Simulation summary

Formula; Space group; Functional; Absorption cross section per particle volume (C_abs/V) for a small sphere immersed in water, 400 to 700 nm [μm²/μm³]; Absorption cross section per particle volume (C_abs/V) for a small sphere immersed in water, 700 to 1350 nm [μm²/μm³]
ordered Hf0.25Ti0.75Mn; No. 123; r2SCAN; 15; 9.5
Mg3Cu2Zn7; R-3m; r2SCAN; 9.6; 2.2
SrTl3; Pm-3m; r2SCAN; 20; 1.8
Y2NiCu2; No. 12; r2SCAN; 21; 5.2
ScRuPdGa; No. 216; r2SCAN; 14; 5.6
YPt4CuAl2; No. 166; r2SCAN; 20; 4.0
ScHf5C6; No. 12; r2SCAN; 22; 7.3
TaCoRh; No. 194; r2SCAN; 8.7; 3.3
Y8GaTe4Se3; No. 166; r2SCAN+rVV10; 22; 13
CoNi3; No. 25; r2SCAN; 12; 3.4
Sr5Ag3; No. 140; r2SCAN; 52; 5.7
La2Rh2Ir3B4; No. 69; r2SCAN; 13; 3.5